[DD-PBE0] interstitial O₂ molecule in a-InGaZnO of composition In:Ga:Zn = 2:1:2, at a site beside a void where it rests at charge 0 as a triplet O2 molecule, with O bonded to no metal, and O bonded to Zn at 2.32 Å (remark: a learned potential made the glass; not checked against measurements, and a related check on crystals missed; one site in one model; includes a lasting rearrangement of the glass): effective Hubbard correlation energy U of the defect = 0.10 eV
[r2SCAN] (O₂)_i in a-InZnO (In:Zn = 1:1), at a site beside a void where it rests at charge 0 as a triplet O2 molecule, with O bonded to no metal, and O bonded to no metal (remark: a learned potential made the glass; not checked against measurements, and a related check on crystals missed; one site in one model; in a larger cell the conduction band may take its electrons): effective Hubbard correlation energy U of the defect = 0.37 eV
[r2SCAN] interstitial O₂ molecule in a-InGaZnO of composition In:Ga:Zn = 3:2:1, at a site beside a void where it rests at charge 0 as a triplet O2 molecule, with O bonded to no metal, and O bonded to In at 2.58 Å (remark: a learned potential made the glass; not checked against measurements, and a related check on crystals missed; one site in one model): effective Hubbard correlation energy U of the defect = 0.37 eV
[DD-PBE0] low-density amorphous InGaZnO₄ (5.24 g/cm³) with one O atom replaced by N, at an O site originally bonded to Ga at 1.81 Å, Ga at 1.86 Å, Zn at 2.00 Å (remark: a learned potential made the glass; not checked against measurements, and a related check on crystals missed; a single hole may be bound too weakly; one site in one model; includes a lasting rearrangement of the glass): effective Hubbard correlation energy U of the defect = 1.54 eV